Simulation summary

crystal & symmetry & case & theory & remark & spin-up residual resistivity (spin parallel to the initial moments) [μΩ-cm] & ρ$_0$↓ (↓ = spin antiparallel to the starting moments) [μΩ-cm] \\
\hline
Co$_2$Si & Pnma & randomly distributed Co vacancies, 12.0 per 100 lattice sites, or 18% of the Co sites, begun with parallel moments, atoms at rest, averaged over directions & r2SCAN + Kubo-Greenwood on PBEsol geometries & the host has few or slow carriers, so it may be off severalfold; any ferromagnetism of this host is weak, and may not be real; a cell changed shape, which a film might not allow; this functional tends to overestimate metals' moments & 260 & 560 \\